## CaAuSb (calcium gold antimonide) (P6₃/mmc, No. 194), (101̄1) surface plane, a half-occupied layer of Ca termination above Au
r2SCAN results
tensile surface stress averaged over directions: 0.3 N/m

## Fe₅CoGe₆ (iron cobalt germanide) (P2/m, No. 10), (100) surface plane, a half-occupied layer of Fe termination above FeGe₃
r2SCAN results
tensile surface stress averaged over directions: 1.2 N/m

## Fe₃Co₄Ge (iron cobalt germanide) (P4/mmm, No. 123), (001) surface plane, a half-occupied layer of FeGe termination above 2 Co
r2SCAN results
tensile surface stress averaged over directions: 3.1 N/m

## LiZnN (lithium zinc nitride) (F4̄3m, No. 216), (110) surface plane, LiZnN termination above LiZnN
r2SCAN results
tensile surface stress averaged over directions: 1.2 N/m

## SrPtSi (P213), (100) surface, ending in Si over Sr
r2SCAN results
tensile surface stress averaged over directions: 0.6 N/m

## Zr₆MnSe₂ (zirconium manganese selenide) (P6̄2m, No. 189), (101̄0) surface plane, Zr termination above Se, Zr and Zr₂Mn
r2SCAN results
tensile surface stress averaged over directions: 0.7 N/m

## CaLaSb₄ (calcium lanthanum antimonide) (Cmmm, No. 65), (111) surface plane, Sb termination above Sb and CaLa
r2SCAN+rVV10 results
tensile surface stress averaged over directions: 0.3 N/m

## Ba3P2 (I-42d), (110) surface, ending in half a plane of Ba over Ba2P2, P, Ba, 2 P, Ba, P, Ba2P2, 6 Ba and Ba2P2
r2SCAN+rVV10 results
tensile surface stress averaged over directions: 0.1 N/m

## C15 ZrFe₂(110) surface, a half-occupied layer of Fe termination above ZrFe
r2SCAN results
tensile surface stress averaged over directions: 1.5 N/m

## SrPtAs (P63/mmc), (0001) surface, ending in half a plane of Sr over PtAs
r2SCAN results
tensile surface stress averaged over directions: -0.3 N/m

## intermetallic HfZr₃Ru₄(101̄1) surface (R3̄m, No. 166), a half-occupied layer of Zr termination above Ru, Zr, Ru and Hf
r2SCAN results
tensile surface stress averaged over directions: 2.1 N/m

## tetragonal scheelite BiVO₄(101) surface, Bi termination above O
r2SCAN results
tensile surface stress averaged over directions: 0.2 N/m

## SrRh2As2 (I4/mmm), (001) surface, ending in half a plane of Sr over As
r2SCAN results
tensile surface stress averaged over directions: 0.7 N/m

## K₆CdO₄ (potassium cadmium oxide) (P6₃mc, No. 186), (101̄0) surface plane, K termination above 2 K
r2SCAN results
tensile surface stress averaged over directions: 0.2 N/m

## Rb₂S₅ (rubidium sulfide) (P2₁2₁2₁, No. 19), (010) surface plane, a half-occupied layer of Rb₂S₂ termination above S, S, S, RbS, RbS, S, S, S and Rb₂S₂
r2SCAN+rVV10 results
tensile surface stress averaged over directions: 0.1 N/m

## Y₇Pt₂Se₂ (yttrium platinum selenide) (Imm2, No. 44), (100) surface plane, Y₇Pt₂Se₂ termination above Y₇Pt₂Se₂
r2SCAN results
tensile surface stress averaged over directions: 1.5 N/m

## ε-NiIn(101̄1) surface, a half-occupied layer of Ni termination above In
r2SCAN results
tensile surface stress averaged over directions: 1.0 N/m

## Bi₂IrO₆ (bismuth iridium oxide) (Pc, No. 7), (010) surface plane, O termination above O and O
r2SCAN results
tensile surface stress averaged over directions: -0.2 N/m

## tetragonal Heusler Rh₂FeSb(101) surface, a half-occupied layer of Sb termination above Rh
r2SCAN results
tensile surface stress averaged over directions: 3.4 N/m

## Mn1 Na2 O7 P2(011̄) surface (P1̄, No. 2), NaO termination above O
r2SCAN+U results
tensile surface stress averaged over directions: 0.6 N/m

## Rh₂MnSb (rhodium manganese antimonide) (I4/mmm, No. 139), (001) surface plane, a half-occupied layer of MnSb termination above 2 Rh
r2SCAN results
tensile surface stress averaged over directions: -0.2 N/m

## cubic Nb₃Sn(110) surface, a half-occupied layer of Sn termination above Nb
r2SCAN results
tensile surface stress averaged over directions: 3.0 N/m

## Co1 Ge1 S1(001) surface (P2₁/c, No. 14), Ge termination above S
r2SCAN results
tensile surface stress averaged over directions: 0.1 N/m

## intermetallic Ca₂RhAl₃(101̄0) surface (P6₃/mmc, No. 194), Ca₂Al termination above 2 Al
r2SCAN results
tensile surface stress averaged over directions: 1.3 N/m

## CaPdIn2 (Cmcm), (001) surface, ending in In over CaPd
r2SCAN results
tensile surface stress averaged over directions: 0.7 N/m

## Cl1 Te2 Tl5(001) surface (I4/mcm, No. 140), a half-occupied layer of Cl termination above 2 Tl
r2SCAN+rVV10 results
tensile surface stress averaged over directions: 0.1 N/m

## Ti8PdZn3 (P4/mmm), (106) surface, ending in Ti8PdZn3 over Ti8PdZn3
r2SCAN results
tensile surface stress averaged over directions: 1.8 N/m

## HgAs₂ (mercury arsenide) (C2/m, No. 12), (101̄) surface plane, a half-occupied layer of Hg termination above As
r2SCAN+rVV10 results
tensile surface stress averaged over directions: -0.2 N/m

## alpha-MnSe (Fm-3m), (210) surface, ending in MnSe over MnSe
r2SCAN results
tensile surface stress averaged over directions: 1.0 N/m

## intermetallic Co₃Ga₂Al(100) surface (P4/mmm, No. 123), a half-occupied layer of Ga₂Al termination above 3 Co
r2SCAN results
tensile surface stress averaged over directions: 2.4 N/m

## Cu12Sb3AsS16 (Amm2), (010) surface, ending in half a plane of Cu8S8 over Cu4Sb3AsS8
r2SCAN results
tensile surface stress averaged over directions: 0.7 N/m

## Li₂Nd₂Si₃ (lithium neodymium silicide) (Cmcm, No. 63), (001) surface plane, Li termination above Si
r2SCAN results
tensile surface stress averaged over directions: 1.8 N/m